| crystal | system | functional | remark | quadrupole coupling C_Q of ¹¹⁵In [MHz] |
|---|---|---|---|---|
| InGaZnO<sub>4</sub> in the amorphous state | In atom (bonded to 5 O and 1 H; to 6 O without the defect; 2.07 Å from the defect) at an O vacancy holding two H (charge +2; as one H on metal and a hydroxyl; the missing O was bonded to 2 In, 1 Ga and 1 Zn; nearest metals Ga at 2.0 Å, In at 2.2 Å, Zn at 2.5 Å, In at 2.5 Å and Zn at 3.2 Å) | HSE06 on r2SCAN geometries | such values missed their lab check, which had only other elements; a learned potential made the glass | 161 |